Computed values

HSE06 hybrid DFT run on Mn5Os (P1) (remark: doubtful: it relaxed to a cell whose proportions differ from the given one's by over 8%) finished: V/N = 10.9 A^3/atom
DFT (PBEsol) run on AlNbO4 (C2/c) finished: V/N = 9.4 A^3/atom